Computed values

compound; functional; weighted surface energy of the Wulff shape [J m⁻²]; fractional area of the dominant set of symmetry-equivalent faces on the Wulff polyhedron [%]; flatness of the Wulff polyhedron; elongation of the equilibrium crystal shape; formation energy E_f of 5 nm NPs [eV atom⁻¹]; experiment
rock-salt TiC; r²SCAN; 1.78; 100; 1; 1; -0.812; mean surface energy 1.19 J/m² (face)